- Rb2AuCuSe2 (C2/m), on the lattice of Cs2AuCuSe2: HSE06 calculated direct gap Eg,dir 2.368 eV
- CuGaSTe (I2_12_12_1, orthorhombic): r²SCAN+D3(BJ)-ATM calculated direct gap Eg,dir 0.723 eV
- B3 BeS, (001) plane strained biaxially by +3%: DD-r²SCANH calculated direct gap Eg,dir 7.203 eV
- ZnAg2SiS4 (Pmn21): HSE06 calculated direct gap Eg,dir 2.585 eV; vs experiment: ZnAg2SiS4 (Pc): optical gap = 3.28 eV